We ran PBEsol on Sc3HfN4 in Cmmm and found that its Debye temperature from elastic constants is 750.5 K.

We ran PBEsol on T′-La2CuO4 in I4/mmm (-2.25% biaxial strain in the (100) plane, other dimensions held) and found that its average DOS within approximately ±0.2 eV of the Fermi level is 0.148 states/eV per atom, its energy relative to the unstrained structure is 14.22 meV/atom and its mean in-plane stress σ∥ (positive = tensile) is -7.674 GPa.

We ran r2SCAN on hexagonal Ag1 Al2 Ni1 Ti2 in P-6m2, #187 and found that its enthalpy of formation is -0.30 eV/atom.

We ran SevenNet-l3i5 (machine-learned potential) on Ta2CoAl3 in R-3m (+0.5% uniaxial strain along [11-20]) and found that its cell volume per atom is 14.7 Å³/atom.

When Mo3SnS7Te in P3m1 (+1% uniaxial strain along [1-100], other dimensions held) is calculated with OFR2, the average DOS within approximately ±0.4 eV of the Fermi level is 0.093 states/eV per atom.

When cubic Al1 Ba2 O6 Ta1 in Fm-3m, #225 (under 4 GPa) is calculated with PBEsol, the static k value is 20.7.

When K4ZnSb2 in R-3m is calculated with HSE06, the computed lowest direct bandgap is 1.487 eV.

We ran PET-MAD-S 1.6 (machine-learned potential) on tetragonal Ag1 At4 In1 in I-4, #82 ((001) plane strained biaxially by +0.8%) and found that its cell volume per atom is 42.8 Å³/atom.